Calculated properties

| Formula | Space group | System | Method | Remark | Result |
|---|---|---|---|---|---|
| HfNb2IrO8 | Cmmm | - | optB88-vdW | - | DOS near E_F (about ±0.4 eV) 0.146 states/eV per atom |
| Ir7Cd | Immm | - | BEEF-vdW | - | DOS near E_F (about ±0.4 eV) 0.952 states/eV per atom |
| Ni2In3 | P-3m1 | Y_In (6-fold site), 11.1% Y substitution | TM | - | DOS near E_F (about ±0.4 eV) 0.377 states/eV per atom |
| Hf3VO8 | C2/m | neutral v_O (site 3 of 3), periodic cell with 36 atoms | PBEsol | - | DOS near E_F (about ±0.4 eV) 0.300 states/eV per atom; spin polarisation in the vicinity of the Fermi level 99.69 %; total magnetization of the cell 5 μB; maximum local spin moment 1.332 μB |
| Cu2Ge | P4/nmm | neutral V_Cu (12-fold site), periodic cell with 24 atoms | r2SCAN | - | DOS near E_F (about ±0.4 eV) 0.329 states/eV per atom |
| beta′-Mg9Si5 | - | Zn_Si (site 2 of 3), on 1 of 10 sublattice sites | HSE06 | - | DOS near E_F (about ±0.4 eV) 0.191 states/eV per atom |
| FeRh2Al3 | P4/mmm | neutral Fe-on-Rh antisite, 24-atom cell | rMS-RPBEl | - | DOS near E_F (about ±0.4 eV) 0.367 states/eV per atom; spin polarisation in the vicinity of the Fermi level -25.04 %; total magnetization of the cell 2.064 μB; maximum local spin moment 1.880 μB |
| Rb2LiCdF6 | Fm-3m | neutral Rb_i, periodic cell with 40 atoms | HSE06 | doubtful: the average over energy may be far from the value at the Fermi level itself, and can even change the other way | DOS near E_F (about ±0.4 eV) 0.384 states/eV per atom |
| Ru7Rh2Ni | P3m1 | Co substituting for Ru (site 5 of 7), 3.57% Co | HSE06 | - | DOS near E_F (about ±0.4 eV) 0.744 states/eV per atom |
| Ta3TiC3Si | Cm | neutral Ti_Ta (site 3 of 3), periodic cell with 24 atoms | OFR2 | - | DOS near E_F (about ±0.4 eV) 0.319 states/eV per atom |
| HfZrS3 | C2/m | - | r2SCAN | - | DOS near E_F (about ±0.4 eV) 0.392 states/eV per atom |
| Sr2NiCuP2 | P-6m2 | neutral P vacancy (next to 3 Cu), 24-atom cell | r2SCAN | doubtful | DOS near E_F (about ±0.4 eV) 0.365 states/eV per atom |